DFT results

A15 V3Pb (Pm-3n) by HISS → N(E) within ~0.2 eV of EF 0.572 states/eV per atom
MgSi2 (R-3m, #166) by vdW-DF2 → N(E) within ~0.2 eV of EF 0.274 states/eV per atom, mean carrier speed at the Fermi energy 7.562 10⁵ m/s
YCuIn5 (P4/mmm) by mBEEF → N(E) within ~0.2 eV of EF 0.385 states/eV per atom
V2GaC (P63/mmc), +3.6% uniaxial strain along [11-20] by HSE06 → N(E) within ~0.2 eV of EF 0.428 states/eV per atom, strain energy 14.58 meV/atom, σ (uniaxial, tension positive) 10.47 GPa
ScHfS (P4/nmm, #129) by r2SCAN → N(E) within ~0.2 eV of EF 0.662 states/eV per atom, isotropically averaged Drude plasma energy 3.665 eV, unscreened plasma energy in the basal plane 4.100 eV, bare c-axis plasma frequency ωp,c 2.586 eV, ρ × λ (directional average) 15.63 10⁻¹⁶ Ω m², ρλ figure of merit for basal-plane transport 13.12 10⁻¹⁶ Ω m²
In2AlAs3 (Cm, #8) by HSE06 → N(E) within ~0.2 eV of EF 0.319 states/eV per atom
L12 TiIr3 by HSEsol → N(E) within ~0.2 eV of EF 0.477 states/eV per atom, mean carrier speed at the Fermi energy 5.857 10⁵ m/s
Ti2Al (Immm) by PBEsol+SOC → N(E) within ~0.2 eV of EF 0.803 states/eV per atom, mean carrier speed at the Fermi energy 2.458 10⁵ m/s
GdTeSe2O (P4/nmm, #129), in the unit cell of LaTeSe2O by HSE06 → N(E) within ~0.2 eV of EF 0.125 states/eV per atom, spin polarisation near the Fermi level 0.22 %, maximum local spin moment 6.892 μB
1T-MoTe2 (P-3m1, #164), in the unit cell of VTe2 by rVV10+SOC → N(E) within ~0.2 eV of EF 0.632 states/eV per atom
YCu4Si2 (I4/mmm, #139) by r²SCAN+SOC → N(E) within ~0.2 eV of EF 0.284 states/eV per atom
BaZnAgSnGe (Imm2) by HSEsol → N(E) within ~0.2 eV of EF 0.256 states/eV per atom
KCO3 (R-3c, #167) by PBEsol (remark: doubtful: the average over energy may be far from the value at the Fermi level itself, and can even change the other way) → N(E) within ~0.2 eV of EF 1.079 states/eV per atom
Ba2Sr3Pd (Immm, #71) by AM05 → N(E) within ~0.2 eV of EF 0.988 states/eV per atom
Pt4AgTiCu4 (Pmmm, #47), (100) plane strained biaxially by -4.5% by LDA → N(E) within ~0.2 eV of EF 0.402 states/eV per atom
GaSb3STe5 (R3m, #160), 1 GPa by HSE06 → N(E) within ~0.2 eV of EF 0.067 states/eV per atom